Simulation summary

With r²SCAN+rVV10, we obtain for C19H13BrO2 (P2_1, No. 4) a ΔHf of -0.1 eV/atom. With r²SCAN, we obtain for GaIr3W2 (P4/mmm, No. 123) a ΔHf of -0.4 eV/atom. With r²SCAN, we obtain for CdYIO6 (P-31c, No. 163) a ΔHf of -1.5 eV/atom. Calculations on CaAl2Se4 (P4/nbm) with r²SCAN+rVV10 yield a ΔHf of -1.4 eV/atom. With r²SCAN+U, we obtain for NpU2K3O9 (P-3m1, No. 164) a ΔHf of -3.1 eV/atom. Calculations on Zn6Cu6Mg (Immm, No. 71) with r²SCAN yield a ΔHf of -0.1 eV/atom. Calculations on C12H14O4S (P21) with r²SCAN+rVV10 yield a ΔHf of -0.3 eV/atom. With r²SCAN, we obtain for Zr2SnGeTe2 (P-4m2) a ΔHf of -0.8 eV/atom.